Computed values

When the vapor-phase ligand metathesis of MoBr4 with SiCl4 giving MoBr3Cl and SiBrCl3 is calculated with ωB97X-D3(BJ), the Mo-Cl distance (new bond, first product) is 2.22 Å, the Mayer's bond order for the new molybdenum-chlorine bond in the first-listed product is 1.13, the partial atomic charge (Hirshfeld) on Mo in product 1 is 0.52 e, the d(Si–Br) of the new bond in the second product is 2.18 Å, the Si–Br Mayer bond order in the second product (new bond) is 1.25 and the charge on the silicon centre in the second product by Hirshfeld partitioning is 0.32 e.